Relaxed structures from a DFT study of the reaction Ti(CH3)2Cp2* → Ti(CH3)Cp2* + CH3* on Si-terminated C54-TiSi2(111) precovered with 13.2 H per nm²

They can include metastable forms and reference structures, such as a clean host or a free molecule. Learned potentials proposed many of the starting structures, and made any amorphous part.

A slab (H24Si64Ti32), relaxed in rev-vdW-DF2 with the first 40 atoms held:
120
Lattice="13.9682 0 0 -5.9337 13.0041 0 0 0 27.5" pbc="T T F"
Si 10.981 0.555 6
Si 1.509 2.181 6
Si 6.006 3.806 6
Si 10.502 5.432 6
Si 1.03 7.057 6
Si 5.526 8.683 6
Si -3.946 10.308 6
Si 0.551 11.934 6
Si 8.08 1.548 6.934
Si -1.392 3.174 6.934
Si 3.104 4.799 6.934
Si 7.601 6.425 6.934
Si -1.871 8.05 6.934
Si 2.625 9.676 6.934
Si 7.122 11.301 6.934
Si -2.35 12.927 6.934
Ti 13.449 0.798 7.256
Ti 3.977 2.423 7.256
Ti 8.473 4.049 7.256
Ti -0.999 5.674 7.256
Ti 3.498 7.3 7.256
Ti 7.994 8.925 7.256
Ti -1.478 10.551 7.256
Ti 3.019 12.176 7.256
Ti 6.051 0.165 8.19
Ti 10.548 1.791 8.19
Ti 1.076 3.416 8.19
Ti 5.572 5.042 8.19
Ti 10.068 6.667 8.19
Ti 0.597 8.293 8.19
Ti 5.093 9.918 8.19
Ti -4.379 11.544 8.19
Si 1.948 1.04 8.512
Si 6.445 2.666 8.512
Si 10.941 4.291 8.512
Si 1.469 5.917 8.512
Si 5.965 7.542 8.512
Si -3.506 9.168 8.512
Si 0.99 10.793 8.512
Si 5.486 12.419 8.512
Si 8.483 0.464 9.426
Si -0.929 2.067 9.415
Si 3.492 3.702 9.428
Si 8.008 5.336 9.434
Si -1.485 6.965 9.418
Si 3.071 8.585 9.412
Si 7.539 10.192 9.418
Si -1.89 11.791 9.434
Si 4.298 1.307 9.713
Si 8.828 2.953 9.743
Si -0.67 4.556 9.687
Si 3.84 6.188 9.742
Si 8.356 7.798 9.708
Si -1.095 9.415 9.717
Si 3.365 11.055 9.729
Si 7.862 12.668 9.739
Si 10.958 0.656 10.502
Si 5.915 3.912 10.455
Si 0.903 7.197 10.537
Si -3.993 10.365 10.524
Si 10.425 5.509 10.65
Si 5.504 8.754 10.626
Si 0.546 12.039 10.674
Si 1.421 2.285 10.753
Ti 6.793 1.548 11.034
Ti 1.775 4.816 10.986
Ti 1.384 9.649 11.026
Ti 5.855 11.283 10.996
Ti -3.665 12.837 10.999
Ti 11.338 3.121 11.051
Ti -3.139 8.015 11.093
Ti 6.291 6.36 11.188
Ti -1.202 5.768 11.859
Ti 3.348 7.416 11.947
Ti 7.893 8.995 11.874
Ti -1.492 10.623 11.895
Si 4.635 0.128 11.993
Ti 13.418 0.833 12.033
Ti 3.874 2.464 11.987
Ti 2.895 12.145 12.012
Ti 8.515 4.101 12.055
Si 8.765 6.672 12.057
Si 9.2 1.702 12.181
Si 4.078 5.024 12.202
Si 3.947 9.867 12.204
Si 8.223 11.456 12.192
Si -0.179 3.489 12.31
Si -0.659 8.335 12.311
H 12.448 2.393 12.422
H -2.106 7.243 12.514
H 2.42 8.954 12.472
Si 11.018 0.122 12.811
Si 6.059 3.716 12.759
Si 0.994 6.553 12.834
Si -3.794 10.179 12.891
H 6.353 6.41 13.038
Si 1.997 0.916 13.248
H 4.622 1.177 13.243
Si 11.007 4.222 13.274
H 3.88 6.213 13.33
Si 5.61 7.843 13.277
Si 0.899 10.755 13.26
H 8.796 2.746 13.374
H 6.707 8.984 13.414
H 3.402 10.854 13.372
H 1.537 12.233 13.428
H 7.807 12.485 13.353
H 0.504 1.368 13.545
H 2.595 2.378 13.478
H 9.546 4.91 13.478
H -2.24 5.608 13.515
H -0.598 11.297 13.49
H 12.247 0.77 13.627
H 7.342 4.224 13.61
H 2.198 7.258 13.609
H -0.062 3.449 13.812
H 2.277 0.269 14.573
H 11.216 3.586 14.617
H 1.164 10.155 14.609
H 5.544 7.569 14.759
